Q: What does ωB97M-V/C-PCM//B3LYP-D4 give for the breaking of the Sc-O bond by aqueous F⁻ in scandium silicate modeled as the cluster Sc(OH)₂(H₂O)-OSi(OH)₃ (3 additional explicit water molecules, 1 M etchant, pathway in which the metal first binds the incoming group) (remark: this method missed its lab check; the metal has fewer neighbors than in many solids, so may react far more easily than its film; the metal may hold too few waters; ωB97M-V's barriers on metals are below measured ones; forms with a further bridge, which can be much lower, were left out)?
A: The largest free energy barrier at 25 °C measured from the reactants or any preceding minimum is 45.6 kJ/mol and the log10 of the per-bond transition state theory rate in s⁻¹ at 25 °C in 1 M etchant is 4.8.

Q: What does LC-ωPBE-D3(BJ)/SMD//B3LYP-D4 give for hydrolytic cleavage of the Si-O linkage of Si(C₆H₅)(OH)₂-OSiH₃ in neutral water (cluster model, low-k film or silane monolayer) (neat H₂O, associative path, 3 added explicit H₂O) (remark: this method missed its lab check)?
A: The largest free energy barrier at 25 °C measured from the reactants or any preceding minimum is 83.7 kJ/mol and the log10 of the reaction rate per bond in 1/s from the Eyring equation for pure water at 25 °C is -1.9.

Task: estimate the ωB97M-V/SMD//B3LYP-D4 result for the aqueous etching reaction in which HF acts with ethanoic acid to split the Si–N bond of Si(NH₂)₂(OH)-NHSiH₃ (a model cluster for Si3N4) (3 more waters included explicitly, 1 mol dm⁻³ etchant with its components already associated, proceeds associatively, not by the lowest path found) (remark: this method missed its lab check; ωB97M-V's Si-N barriers are far below those from measured etch rates).
Answer: largest free energy barrier at 25 °C measured from the reactants or any preceding minimum 54.0 kJ/mol

Q: What does ωB97M-V/SMD//B3LYP-D4 give for the GeH₂(GeH₃)-GeH₃ + HF reaction in water (Ge-Ge cleavage, Ge cluster model) (direct mechanism with no adduct intermediate, 2 additional explicit waters, etchant concentration 1 mol/L) (remark: this method missed its lab check; ωB97M-V's barriers for Ge and SiGe are far above those from measured etch rates)?
A: The largest free energy barrier at 25 °C measured from the reactants or any preceding minimum is 173.1 kJ/mol, the log10 of the per-bond transition state theory rate in s⁻¹ at 25 °C in 1 M etchant is -17.5 and the log10 of the dilute-limit bimolecular TST rate constant per bond in M⁻¹ s⁻¹ at 25 °C is -17.5.

Q: What does PBE0-D3(BJ)/SMD//B3LYP-D4 give for Si-N bond breaking by acid hydrolysis (H₃O⁺ in water, Si3N4 cluster model SiF₃-NHSiH₃) (1 explicit waters beyond the reactants, c(etchant) = 1 mol/L, associative) (remark: this method missed its lab check; with so few waters the barrier may be far off; ωB97M-V's Si-N barriers are far below those from measured etch rates)?
A: The largest free energy barrier at 25 °C measured from the reactants or any preceding minimum is 55.3 kJ/mol and the log10 of the per-bond transition state theory rate in s⁻¹ at 25 °C in 1 M etchant is 3.1.

Q: What does r²SCAN-D4/SMD//B3LYP-D4 give for the aqueous-phase H₂SO₅ oxidation of the Si-Si bond in SiH₂-Si on a silicon (100) surface modeled by an edge of a ten-atom silicon cage with H termination (3 additional explicit water molecules, 1 M preassociated etchant, single-step oxidation) (remark: this method missed its lab check; another saddle is lower in this method)?
A: The largest free energy barrier at 25 °C measured from the reactants or any preceding minimum is 97.9 kJ/mol and the log10 of the pseudo-first-order Eyring rate constant per bond in s⁻¹ at 25 °C and 1 mol/L preassociated etchant is -4.4.

Task: estimate the ωB97M-V/C-PCM//B3LYP-D4 result for the water-mediated, AcOH-assisted scission of the Si–N bond in Si(NH₂)₃–N(SiH₃)₂ (silicon nitride cluster model) in aqueous solution (associative pathway, 3 additional explicit waters, etchant concentration 1 mol/L) (remark: this method missed its lab check; probably overstates the barrier, as another protonated group would leave first; ωB97M-V's Si-N barriers are far below those from measured etch rates).
Answer: Gibbs free energy of activation ΔG‡ at 25 °C for the greatest climb from the reactants or any previously reached minimum (whether or not on the path) 59.2 kJ/mol and log10 of the per-bond transition state theory rate in s⁻¹ at 25 °C in 1 M etchant 2.4

Q: What does ωB97M-V/C-PCM//B3LYP-D4 give for the acid hydrolysis reaction of SiF₃-OAl(OH)₂(H₂O) with H₃O⁺ (aqueous Si–O cleavage, Al silicate cluster model) (associative pathway, 3 additional explicit waters, etchant concentration 1 mol/L) (remark: this method missed its lab check; the metal has fewer neighbors than in many solids, so may react far more easily than its film; the metal may hold too few waters; forms with a further bridge, which can be much lower, were left out)?
A: The largest free energy barrier at 25 °C measured from the reactants or any preceding minimum is 46.5 kJ/mol and the log10 of the per-bond transition state theory rate in s⁻¹ at 25 °C in 1 M etchant is 4.7.

Q: What does ωB97M-V/SMD//B3LYP-D4 give for the aqueous cleavage of the Si-Si bond of SiH3-SiH3 (a cluster model of silicon) by water (2 further explicit waters, in pure water, an alternative to the lowest path found, direct path with no adduct) (remark: this method missed its lab check)?
A: The largest free energy barrier at 25 °C measured from the reactants or any preceding minimum is 151.6 kJ/mol.

Task: estimate the PBE0-D3(BJ)/SMD//B3LYP-D4 result for the aqueous cleavage of the Al-O bond of AlF2(H2O)-OAl(OH)2(H2O) (a cluster model of Al2O3) by H3PO4 (3 further explicit waters, etchant at 1 mol/L, a path on which the metal first binds the new group) (remark: this method missed its lab check; the metal has fewer neighbors than in many solids, so may react far more easily than its film; the metal may hold too few waters; ωB97M-V's barriers on metals are below measured ones; forms with a further bridge, which can be much lower, were left out).
Answer: largest free energy barrier at 25 °C measured from the reactants or any preceding minimum 36.5 kJ/mol and log10 of the per-bond transition state theory rate in s⁻¹ at 25 °C in 1 M etchant 6.4

Q: What does ωB97M-V/SMD//B3LYP-D4 give for hydrolysis of the Si–N bond in the silicon nitride cluster model Si(NH₂)₂(OH)-NHSiH₃ by water in aqueous solution (neat H₂O, associative path, 6 added explicit H₂O) (remark: this method missed its lab check; ωB97M-V's Si-N barriers are far below those from measured etch rates)?
A: The largest free energy barrier at 25 °C measured from the reactants or any preceding minimum is 50.6 kJ/mol and the log10 of the reaction rate per bond in 1/s from the Eyring equation for pure water at 25 °C is 3.9.

Task: estimate the ωB97M-V/C-PCM//B3LYP-D4 result for F⁻-induced Si–Ge bond scission in the SiGe model cluster Si(GeH₃)(OH)F-GeH₃ in water (associative pathway, 3 additional explicit waters, etchant concentration 1 mol/L) (remark: this method missed its lab check; ωB97M-V's barriers for Ge and SiGe are far above those from measured etch rates).
Answer: largest free energy barrier at 25 °C measured from the reactants or any preceding minimum 22.3 kJ/mol and log10 of the per-bond transition state theory rate in s⁻¹ at 25 °C in 1 M etchant 8.9